{"compound": "muriate of potash (KCl)", "experimental value": "shear modulus = 9.4 GPa (sylvite, 298 K, isotropic average), Young's modulus = 24 GPa (single crystal, 298 K, forged), C11 = 40.3 GPa (300 K), C12 = 6.9 GPa (cubic, single crystal, 298 K, adiabatic), C44 = 6.33 GPa (NaCl structure, single crystal, ultrasonic pulse superposition), Poisson's ratio = 0.278 (NaCl structure, polycrystal, 298 K, Voigt-Reuss-Hill average of single-crystal constants, from single-crystal elastic constants)", "method": "AM05", "shear modulus (Hill average) [GPa]": 9.34, "Young's modulus (Hill average) [GPa]": 23.48, "elastic constant C11 [GPa]": 36.62, "elastic constant C12 [GPa]": 5.89, "elastic constant C44 [GPa]": 6.61, "Poisson's ratio (Hill average)": 0.257}
{"compound": "Gd2YZn6Al6", "space_group": "Fmmm", "method": "MACE-MPA-0 (machine-learned potential)", "shear modulus (Hill average) [GPa]": 50.36, "Young's modulus (Hill average) [GPa]": 125.6, "highest zone-centre vibration of the computed cell [cm⁻¹]": 279.6, "energy of mixing from YZn2Al2 and GdZn2Al2 in the I4/mmm structure [meV/atom]": 0.226, "Poisson's ratio (Hill average)": 0.247, "longitudinal speed of sound in a polycrystal [km/s]": 5.156}
{"compound": "HfNi2Si2", "space_group": "P4/nmm", "method": "PET-OMat-S (machine-learned potential)", "shear modulus (Hill average) [GPa]": 68.34, "Young's modulus (Hill average) [GPa]": 180.9, "elastic constant C11 [GPa]": 237.9, "elastic constant C12 [GPa]": 122.4, "elastic constant C13 [GPa]": 145.7, "elastic constant C33 [GPa]": 234.7}
{"compound": "SrPdZnGe2", "space_group": "I-4m2", "method": "MACE-MPA-0 (machine-learned potential)", "shear modulus (Hill average) [GPa]": 17.63, "Young's modulus (Hill average) [GPa]": 48.58, "elastic constant C11 [GPa]": 113.3, "elastic constant C12 [GPa]": 22.52, "elastic constant C13 [GPa]": 55.96, "elastic constant C33 [GPa]": 104.2}
{"compound": "CdPbP2", "space_group": "I-42d", "method": "GGA-PBEsol", "shear modulus (Hill average) [GPa]": 25.56, "Young's modulus (Hill average) [GPa]": 66.85, "elastic constant C11 [GPa]": 78.81, "elastic constant C12 [GPa]": 47.82, "elastic constant C13 [GPa]": 47.22, "elastic constant C33 [GPa]": 79.83}
{"compound": "AuBS2", "space_group": "P21", "method": "PET-OMat-S (machine-learned potential)", "shear modulus (Hill average) [GPa]": 27.26, "Young's modulus (Hill average) [GPa]": 69.52, "highest zone-centre vibration of the computed cell [cm⁻¹]": 763.9, "Poisson's ratio (Hill average)": 0.275, "longitudinal speed of sound in a polycrystal [km/s]": 3.785, "transverse speed of sound in a polycrystal [km/s]": 2.108}
{"compound": "CaMg4Ag2", "space_group": "P42/mnm", "method": "PET-OMAD-S (machine-learned potential)", "shear modulus (Hill average) [GPa]": 18.49, "Young's modulus (Hill average) [GPa]": 48.65, "elastic constant C11 [GPa]": 55.77, "elastic constant C12 [GPa]": 33.40, "elastic constant C13 [GPa]": 37.21, "elastic constant C33 [GPa]": 73.91}
{"compound": "Ca4H2F2BrCl3", "space_group": "Fmm2", "method": "SevenNet-0+D3(BJ) (machine-learned potential)", "shear modulus (Hill average) [GPa]": 27.24, "Young's modulus (Hill average) [GPa]": 70.17, "highest zone-centre vibration of the computed cell [cm⁻¹]": 1106, "energy of mixing from Ca2HFBr2 and Ca2HFCl2 in the P-4m2 structure [meV/atom]": 6.872, "Poisson's ratio (Hill average)": 0.288}
{"compound": "ordered KI0.75Cl0.25", "space_group": "Pm-3m", "method": "PET-OMAD-S (machine-learned potential)", "shear modulus (Hill average) [GPa]": 6.42, "Young's modulus (Hill average) [GPa]": 16.67, "highest zone-centre vibration of the computed cell [cm⁻¹]": 122.5, "energy of mixing from KCl and KI in the Fm-3m structure [meV/atom]": 30.75, "Poisson's ratio (Hill average)": 0.298, "longitudinal speed of sound in a polycrystal [km/s]": 2.750}
{"compound": "CdSnBi2", "space_group": "I-42d", "method": "PET-OMAD-S (machine-learned potential)", "shear modulus (Hill average) [GPa]": 11.11, "Young's modulus (Hill average) [GPa]": 30.19, "elastic constant C11 [GPa]": 44.27, "elastic constant C12 [GPa]": 31.77, "elastic constant C13 [GPa]": 30.96, "elastic constant C33 [GPa]": 45.24}
{"compound": "Pd5Cu2Sb", "space_group": "I4/mmm", "method": "SevenNet-0 (machine-learned potential)", "remark": "doubtful: it relaxed to a cell whose proportions differ from the given one's by over 8%", "shear modulus (Hill average) [GPa]": 35.58, "Young's modulus (Hill average) [GPa]": 99.46, "elastic constant C11 [GPa]": 220.2, "elastic constant C12 [GPa]": 109.9, "elastic constant C13 [GPa]": 155.8, "elastic constant C33 [GPa]": 176.7}
{"compound": "ScAgTe2O8", "space_group": "Cmmm", "method": "MACE-MPA-0 (machine-learned potential)", "shear modulus (Hill average) [GPa]": 42.13, "Young's modulus (Hill average) [GPa]": 112.8, "Poisson's ratio (Hill average)": 0.338, "longitudinal speed of sound in a polycrystal [km/s]": 5.550, "transverse speed of sound in a polycrystal [km/s]": 2.744, "elastic Debye temperature [K]": 387.5}
{"compound": "CrRh2", "space_group": "P-62m", "method": "MACE-MPA-0 (machine-learned potential)", "shear modulus (Hill average) [GPa]": 109.8, "Young's modulus (Hill average) [GPa]": 286.8, "elastic constant C11 [GPa]": 392.0, "elastic constant C12 [GPa]": 181.2, "elastic constant C13 [GPa]": 153.7, "elastic constant C33 [GPa]": 456.9}
{"compound": "MgNi4P2", "space_group": "R-3m", "method": "PET-OMat-S (machine-learned potential)", "shear modulus (Hill average) [GPa]": 34.84, "Young's modulus (Hill average) [GPa]": 94.90, "elastic constant C11 [GPa]": 238.6, "elastic constant C12 [GPa]": 123.8, "elastic constant C13 [GPa]": 81.49, "elastic constant C33 [GPa]": 105.2}
{"compound": "RuCo6", "space_group": "R-3m", "method": "PET-OMat-S (machine-learned potential)", "shear modulus (Hill average) [GPa]": 102.5, "Young's modulus (Hill average) [GPa]": 259.9, "elastic constant C11 [GPa]": 365.5, "elastic constant C12 [GPa]": 129.1, "elastic constant C13 [GPa]": 81.69, "elastic constant C33 [GPa]": 362.6}
{"compound": "HfZr3Co4Ni4Zn4", "space_group": "P-43m", "method": "PET-OMat-S (machine-learned potential)", "shear modulus (Hill average) [GPa]": 37.38, "Young's modulus (Hill average) [GPa]": 103.2, "highest zone-centre vibration of the computed cell [cm⁻¹]": 226.1, "energy of mixing from ZrCoNiZn and HfCoNiZn in the F-43m structure [meV/atom]": 0.243, "Poisson's ratio (Hill average)": 0.381}
{"compound": "PtAgGa2", "space_group": "Pmc21", "method": "r²SCAN", "shear modulus (Hill average) [GPa]": 40.73, "Young's modulus (Hill average) [GPa]": 108.6, "Poisson's ratio (Hill average)": 0.333, "longitudinal speed of sound in a polycrystal [km/s]": 3.853, "transverse speed of sound in a polycrystal [km/s]": 1.927, "elastic Debye temperature [K]": 251.6}
{"compound": "PtNi3Al6", "space_group": "P3m1", "method": "MACE-MPA-0 (machine-learned potential)", "shear modulus (Hill average) [GPa]": 80.71, "Young's modulus (Hill average) [GPa]": 204.2, "elastic constant C11 [GPa]": 234.8, "elastic constant C12 [GPa]": 91.49, "elastic constant C13 [GPa]": 88.01, "elastic constant C33 [GPa]": 306.8}
{"compound": "Mo3CrC4", "space_group": "Imm2", "method": "MACE-MPA-0 (machine-learned potential)", "shear modulus (Hill average) [GPa]": 141.9, "Young's modulus (Hill average) [GPa]": 373.7, "Poisson's ratio (Hill average)": 0.317, "longitudinal speed of sound in a polycrystal [km/s]": 8.058, "transverse speed of sound in a polycrystal [km/s]": 4.175, "elastic Debye temperature [K]": 648.2}
{"compound": "Fe10CoNi", "space_group": "P-1", "method": "MEAM (force field)", "shear modulus (Hill average) [GPa]": 76.03, "Young's modulus (Hill average) [GPa]": 200.0, "highest zone-centre vibration of the computed cell [cm⁻¹]": 287.1, "energy of mixing from Fe5Co and Fe5Ni in the C2/m structure [meV/atom]": 0.184, "Poisson's ratio (Hill average)": 0.315, "longitudinal speed of sound in a polycrystal [km/s]": 5.932}
{"compound": "CsThS2F", "space_group": "P21/m", "method": "GGA-PBEsol", "shear modulus (Hill average) [GPa]": 10.41, "Young's modulus (Hill average) [GPa]": 27.54, "Poisson's ratio (Hill average)": 0.322, "longitudinal speed of sound in a polycrystal [km/s]": 2.861, "transverse speed of sound in a polycrystal [km/s]": 1.466}
{"compound": "Ca2NbN3", "space_group": "Cmc21", "method": "MACE-MPA-0 (machine-learned potential)", "shear modulus (Hill average) [GPa]": 41.24, "Young's modulus (Hill average) [GPa]": 107.0, "Poisson's ratio (Hill average)": 0.296}
{"compound": "RhNi3", "space_group": "I4/mmm", "method": "SevenNet-l3i5 (machine-learned potential)", "shear modulus (Hill average) [GPa]": 77.07, "Young's modulus (Hill average) [GPa]": 207.8, "elastic constant C11 [GPa]": 280.2, "elastic constant C12 [GPa]": 196.6, "elastic constant C13 [GPa]": 195.0, "elastic constant C33 [GPa]": 317.0}
{"compound": "ordered AlAs0.25Sb0.75", "space_group": "P3m1", "method": "GGA-PBEsol", "shear modulus (Hill average) [GPa]": 29.75, "Young's modulus (Hill average) [GPa]": 76.00, "elastic constant C11 [GPa]": 100.1, "elastic constant C12 [GPa]": 38.64, "elastic constant C13 [GPa]": 29.14}